triclinic WMo$_{3}$Se$_{7}$Te in P1, S atom occupying a Se lattice site (site 1 of 7), sublattice concentration 1/14 / HSE06@PBE / computed widest band gap in the vicinity of the Fermi level 1.161 eV / computed highest occupied to lowest unoccupied eigenvalue gap 1.161 eV
SnGeSi10 in Cm / GFN1-xTB (tight binding) / incompressibility 82 GPa
GeAs in I4mm, neutral Ge interstitial, 32-atom cell, As-rich / PET-OMat-S (machine-learned potential) / ΔE$_{f}$ 1.8 eV
(010) orthorhombic Au$_{2}$O$_{3}$ surface in Fdd2, slab thickness = 6.4 Å / GGA-PBEsol / valence band maximum below the vacuum level 6.6 eV
monoclinic HfTiSi$_{6}$O$_{16}$ in C2 / r²SCAN (remark: doubtful) / reciprocal of the direction-averaged inverse hole effective mass 1.905 mₑ
tetragonal Nb$_{4}$W$_{4}$Al$_{23}$Zn in I4/mmm / GGA-PBEsol / average DOS within approximately ±0.4 eV of the Fermi level 0.351 states/eV per atom
monoclinic Sc$_{2}$GeSiO$_{7}$ in Cm / MACE-MPA-0 (machine-learned potential) / incompressibility 148 GPa
(11$\bar{2}$0) trigonal Ga$_{3}$PAs$_{2}$ surface in P3m1, slab thickness = 5.9 Å / PBE0@PBE / valence band maximum below the vacuum level 5.9 eV